Calculated properties

compound; space group; case; theory; remark; result; experiment
WRh3; I4/mmm; (100) surface, 3.8 Å film; HSE06; -; WF 4.65 eV; -
La2TiIr4Ge3; P-4m2; neutral Ir interstitial, 30-atom cell; PBEsol; -; DOS within ~0.4 eV of E_F 0.551 states/eV per atom; -
RuPt2CuAl2; P-4m2; neutral Cu interstitial, 24-atom cell, from the pure elements; LDA; doubtful: it includes the strain energy of another functional's geometry; E_form -1.39 eV; -
U2Co2Al; P4/mbm, #127; manganese replacing cobalt, site fraction 1/12; r2SCAN; -; "lattice parameter a 7.061 Å; c lattice constant 3.342 Å; ⟨d⟩ from the doped site to its 9 NNs 2.702 Å; change in average atomic volume -0.128 %"; -
Fe4Co3; -; thin (001)-oriented layer, ≈10-Å-thick layer, film plane {100} in the underlying cubic frame, outermost Fe exchanged for Ru; PBEsol+SOC; -; WF 4.87 eV; -
La2Pt6Ga; C2/m, #12; -; PBEsol; -; DOS within ~0.4 eV of E_F 0.388 states/eV per atom; -
AlAsO4; P2_1, #4; -; optPBE-vdW; doubtful: it includes the strain energy of another functional's geometry; E_f -2.08 eV atom⁻¹; AlAsO4 (P3121): formation enthalpy = -1431.1 kJ/mol (298.15 K)
NiGeO3(0001); R-3, #148; 13.6 Å thick film; N12; -; largest on-site spin moment 1.518 μB; -
TaTi2SnS8; C2/m, #12; neutral sulfur vacancy defect (site 2 of 4), 24 atoms/cell; r2SCAN+D3(BJ); -; "average nearest-neighbor outward relaxation at the defect site 0.269 Å; largest displacement of a host atom 0.321 Å"; -
NiIn2; Fddd; (010) surface, 9.4 Å film; PBEsol; -; WF 4.19 eV; -
Cs5CuSb2; R-3m; (11-20) surface, 9.5 Å film; LDA; -; WF 2.39 eV; -
WPt6Ni; P4/mmm; neutral H interstitial, 32-atom cell; r2SCAN; -; "DOS within ~0.4 eV of E_F 0.742 states/eV per atom; spin polarisation of the electronic states near the Fermi level -27.94 %; total spin moment m_s of the cell 5.297 μB; largest on-site spin moment 0.995 μB"; -
La2Ni2Ga(010); C2/c, #15; 11.0 Å thick film; r2SCAN; -; surface energy per unit area 1.12 J/m^2; -
PdN2O6; P2_1/c, #14; -; HISS; -; calculated E_g (direct) 4.724 eV; -
ScIn2S4; Imma, #74; neutral sulfur vacancy defect (next to 2 In and 2 Sc), 28 atoms/cell; LDA; -; DOS within ~0.4 eV of E_F 0.310 states/eV per atom; -
Pd7B3; P6_3mc, #186; neutral boron interstitial, 40 atoms/cell; rMS-RPBEl; -; DOS within ~0.4 eV of E_F 0.334 states/eV per atom; -